{"formula": "FePtSn2", "sg": "P-3m1", "xc": "GGA-PBE", "V/N [Å^3/atom]": 20}
{"formula": "orthorhombic Sr2Rh2Sn", "sg": "Fdd2", "xc": "r²SCAN", "formation energy per atom [eV/atom]": -0.5}
{"formula": "CuGe2P3", "sg": "Imm2", "expt.": "CuGe2P3 (phase not stated): density = 4.318 g/cm³", "xc": "r²SCAN", "ρ_calc [g cm⁻³]": 4.37, "energy relative to competing phases [meV/atom]": 5, "atomisation energy per atom [eV/atom]": 3.77}
{"formula": "rhombohedral Lu2HfRe5Al", "sg": "R-3m", "xc": "r²SCAN", "ρ_calc [g cm⁻³]": 15.65, "atomisation energy per atom [eV/atom]": 6.67, "total DOS at the Fermi energy [per eV per atom]": 0.55}
{"formula": "Sr3PbS4", "sg": "Pm-3m", "xc": "GGA-PBE", "formation energy per atom [eV/atom]": -1.8}
{"formula": "orthorhombic (C2H4O)(Br2)", "sg": "Cmcm", "xc": "r²SCAN+D4", "ρ_calc [g cm⁻³]": 2.46}
{"formula": "rhombohedral EuNbN2", "sg": "R-3m", "xc": "GGA-PBE", "formation energy per atom [eV/atom]": -1.2}
{"formula": "orthorhombic VP2O7", "sg": "Fdd2", "xc": "r²SCAN+rVV10", "maximum altermagnetic splitting ΔE_max [eV]": 0.00, "average AM spin splitting [eV]": 0.001, "E(lowest non-altermagnetic order) − E(lowest altermagnetic order) [meV per magnetic atom]": 0.3}
{"formula": "cubic RbKPd", "sg": "F-43m", "xc": "r²SCAN+rVV10", "ρ_calc [g cm⁻³]": 3.19, "energy relative to competing phases [meV/atom]": 167, "atomisation energy per atom [eV/atom]": 1.91}
{"formula": "monoclinic Sc(SO4)Br", "sg": "C2/c", "xc": "G0W0 with the Bethe-Salpeter equation (from r²SCAN)", "calculated optical bandgap at the G0W0/BSE level [eV]": 5.27, "lowest direct excitonic transition energy from G₀W₀ and the Bethe–Salpeter equation [eV]": 5.27, "calculated exciton binding energy included in the optical gap [eV]": 1.45}
{"formula": "orthorhombic Sr3Bi2Fe2O9", "sg": "Fmm2", "xc": "r²SCAN", "ρ_calc [g cm⁻³]": 6.49, "energy relative to competing phases [meV/atom]": 62, "atomisation energy per atom [eV/atom]": 4.90, "total DOS at the Fermi energy [per eV per atom]": 0.16}
{"formula": "triclinic MnVO3(AsO4)", "sg": "P1", "xc": "r²SCAN+U", "ρ_calc [g cm⁻³]": 4.06, "energy relative to competing phases [meV/atom]": 35}
{"formula": "Cs4IrO4", "sg": "C2/m", "xc": "r²SCAN", "degree of spin polarisation of a current flowing in the best direction [%]": 0.0, "maximum altermagnetic splitting ΔE_max [eV]": 0.00, "average AM spin splitting [eV]": 0.000}
{"formula": "triclinic Tl2SiTe3", "sg": "P-1", "xc": "HSE", "calculated bandgap energy [eV]": 1.2}
{"formula": "cubic Dy2CdO4", "sg": "Fd-3m", "xc": "HSE", "remark": "4f levels left out", "calculated bandgap energy [eV]": 4.1}
{"formula": "monoclinic BaCuN", "sg": "C2/c", "xc": "HSE", "calculated direct gap Eg^dir [eV]": 0.53}